Calculated properties

Q: What does r2SCAN+U give for Ag2MoO3(SeO3) (space group P63)?
A: The net magnetization is 0.00 μB/atom.

Q: What does r2SCAN give for PtBiSb (platinum bismuth antimonide) (space group P2₁3)?
A: The formation enthalpy is -0.39 eV/atom.

Task: estimate the r2SCAN result for AlTaO₄ (aluminum tantalum oxide) (space group Pnc2).
Answer: net magnetization 0.00 μB/atom

Task: estimate the r2SCAN result for VMnP2 (space group Pmn21).
Answer: formation enthalpy -0.73 eV/atom